Computed values

GGA-PBEsol predicts that Ag occupying the Al site at the (211) twin boundary in θ-CuAl$_{2}$ (1.36 solutes per nm² of boundary) (remark: not checked against measurements; may include another fault beside the boundary) has an E$_{seg}$ at the most stable site vs. the same site type in bulk CuAl$_{2}$ (negative if bound) of -0.36 eV.